First-principles data

## RbTlMn2Br8 (P-3)
r2SCAN+U+rVV10 results
hole mass (in the ab plane): 12 m_e
hole mass (along c): 26 m_e

## InMg2Rh (No. 123)
DFT (r2SCAN) results
mean Bader charge (Mg): 1.56 e
mean Bader charge (Rh): -2.25 e
mean Bader charge (In): -0.86 e

## Ag2ScAlTe4 (I-4)
r2SCAN+rVV10 results
distance to the next valence band: 0.03 eV

## ordered Ta0.5Nb0.5Rh (No. 123)
DFT (r2SCAN) results
nearest neighbours (Nb–Rh): 2.78 Å
nearest neighbours (Ta–Rh): 2.78 Å

## AsBe5Rh6 (No. 65)
DFT (r2SCAN) results
mean Bader basin volume (Rh): 18.5 Å³
mean Bader basin volume (Be): 2.2 Å³
mean Bader basin volume (As): 12.1 Å³

## Cr6LaS8 (No. 148)
DFT (r2SCAN) results
volume: 19 Å³ per atom

## Ba3InPd (No. 12)
DFT (r2SCAN) results
shear modulus: 8.3 GPa
Young's modulus: 21.8 GPa
Poisson ratio: 0.31
density: 5.11 g/cm³
hydrostatic bulk modulus: 19.0 GPa
universal anisotropy index: 0.97

## AsBa2Rh4Sb3 (No. 115)
DFT (r2SCAN) results
field gradient Vzz (Ba): -0.89 ×10²¹ V/m²
field gradient's asymmetry (Ba): 0.91
quadrupole coupling size (Ba): 5.10 MHz
highest NQR line (Ba): 2.88 MHz
field gradient Vzz (As): -12.6 ×10²¹ V/m²
field gradient's asymmetry (As): 0.00

## AuGa2Rh2 (No. 127)
DFT (r2SCAN) results
mean Bader charge (Rh): -0.49 e
mean Bader charge (Au): -0.27 e
mean Bader charge (Ga): 0.62 e

## CsRbSeTe (No. 156)
r2SCAN+rVV10 results
distance to the next valence band: 0.00 eV

## Au5La6Ru (No. 71)
DFT (r2SCAN) results
colour CIELAB (L*): 82
colour CIELAB (a*): -4
colour CIELAB (b*): 10
colour CIELAB (C*): 11

## Li4Pd3 (No. 139)
DFT (r2SCAN) results
electrons per atom (filled shells, Pd 4d): 9.6
band centre from the Fermi level (filled shells, Pd 4d): -2.39 eV

## K3La2TbSe6 (C2/m)
r2SCAN+rVV10 results
energy of formation: -2.1 eV per atom

## IrMnTiZn (No. 216)
DFT (r2SCAN) results
states at the Fermi level per eV per atom of its element (Ti 3d): 0.91
states at the Fermi level per eV per atom of its element (Mn 3d): 0.74
states at the Fermi level per eV per atom of its element (Ir 5d): 0.25
states at the Fermi level per eV per atom of its element (Zn 3d): 0.012

## Ag5MgPd6 (No. 65)
DFT (r2SCAN) results
nearest neighbours (Mg–Pd): 2.77 Å
nearest neighbours (Pd–Ag): 2.78 Å

## CoP2SrV (No. 119)
DFT (r2SCAN) results
elastic constant (C11): 158 GPa
elastic constant (C12): 45.8 GPa
elastic constant (C13): 60.2 GPa
elastic constant (C33): 96.8 GPa
elastic constant (C44): 35.7 GPa
elastic constant (C66): 65.1 GPa

## CuSbSr (No. 194)
r2SCAN+rVV10 results
field gradient Vzz (Sr): -0.94 ×10²¹ V/m²
field gradient's asymmetry (Sr): 0.00
quadrupole coupling size (Sr): 6.92 MHz
highest NQR line (Sr): 1.15 MHz
field gradient Vzz (Cu): 8.37 ×10²¹ V/m²
field gradient's asymmetry (Cu): 0.00

## Sn3Y2Zn3 (No. 47)
DFT (r2SCAN) results
energy of formation: -0.4 eV per atom

## Zr6IrPt (I4/mmm)
DFT (r2SCAN) results
unscreened plasma energy of free electrons: 4.09 eV
least unscreened plasma energy over polarisations: 3.72 eV
lowest plasmon: 16.68 eV
plasmonic quality −ε1/ε2 at 633 nm: 0.46
sunlight absorbed by an opaque piece: 35 %
daylight through a 10 nm film: 22 %

## PtF3 (R-3)
DFT (r2SCAN) results
elastic constant (C11): 59.9 GPa
elastic constant (C12): 23.5 GPa
elastic constant (C13): 40.0 GPa
elastic constant (C33): 69.9 GPa
elastic constant (C44): 32.4 GPa
elastic constant (C14): -14.3 GPa

## CsAgCeBr6 (P-31c)
r2SCAN+rVV10 results
distance to the next valence band: 0.00 eV

## AgCu2Zn2 (No. 127)
DFT (r2SCAN) results
interband ε2 (3 eV): 11
interband ε2 (5 eV): 4.4

## Ac3Ga5SnO14 (P321)
DFT (r2SCAN) results
energy above hull: 0.0 meV/atom
cohesive energy: 5.61 eV/atom
density: 7.09 g/cm³
formation energy with spin-orbit coupling: -2.660 eV/atom

## O6PdRhSr2 (No. 12)
DFT (r2SCAN) results
states at the Fermi level per eV per atom of its element (Sr 4d): 0.040
states at the Fermi level per eV per atom of its element (Pd 4d): 0.43
states at the Fermi level per eV per atom of its element (Rh 4d): 0.37
states at the Fermi level per eV per atom of its element (O 2p): 0.16